Computed values

CaHfNaNbO₆ (F4̄3m, #216) | mBJ | computed E_g^dir: 3.613 eV
AuAsS4 (C2/c) | hybrid DFT (HSE06) | computed E_g^dir: 1.853 eV